{"compound": "MnCdBr₃Cl", "system": "two-dimensional structure", "method": "PET-OMat-S (machine-learned potential)", "energy of mixing from CdMnCl4 and CdMnBr4 as such sheets [meV/atom]": 0.709}